DFT results

When ZnGeN2 (R-3m) ((0001) in-plane biaxial strain of +1.2%) is calculated with PBEsol, the strain normal to the (0001) plane is -0.538 %.
When HfSiC2 (P3m1) ((0001) in-plane biaxial strain of +1.6%) is calculated with PBEsol, the strain normal to the (0001) plane is -1.870 %.
When CdCl2 (R-3m) ((0001) in-plane biaxial strain of -1.2%) is calculated with PBE+D3(BJ), the strain normal to the (0001) plane is 1.162 %.
When ordered Mg0.5Zn0.5O (R-3m) ((0001) in-plane biaxial strain of +4.5%) is calculated with PBEsol, the strain normal to the (0001) plane is -2.749 %.